Calculated properties

Crystal, Symmetry, System, Functional, Remark, Formation energy [eV]
Ga3PSb2, P3m1, "neutral vacant antimony site (site 3 of 4), 36-atom host supercell, chemical potentials taken from the elemental phases", PBEsol+D3(BJ), doubtful: it includes the strain energy of another functional's geometry, 2.9
InGaSc2N4, P3m1, "neutral vacant scandium site (site 2 of 2), 32-atom host supercell, chemical potentials taken from the elemental phases", PBE, -, 9.8
SnGe2SiO8, P2, "neutral vacant germanium site (site 2 of 2), 24-atom host supercell, chemical potentials taken from the elemental phases", PBEsol, -, 11.1
Zr8C3N5, P1, "neutral vacant nitrogen site (site 5 of 5), 32-atom host supercell, chemical potentials taken from the elemental phases", PET-OMat-S (machine-learned potential), -, 3.2
SrAg2, Imma, "neutral vacant strontium site, supercell size: 24 atoms, chemical potential limit: Ag-rich", PBE, -, 1.3
LaAlSi, I41md, "neutral vacant lanthanum site, 30-atom host supercell, chemical potentials taken from the elemental phases", SevenNet-0 (machine-learned potential), -, 3.1
cobalt antimony sulfide, P213, "neutral vacant antimony site, 24-atom host supercell, chemical potentials taken from the elemental phases", MACE-MPA-0 (machine-learned potential), -, 2.4
Al2PAs, P3m1, "neutral vacant arsenic site (site 2 of 3), 48-atom host supercell, chemical potentials taken from the elemental phases", PBEsol, -, 3.7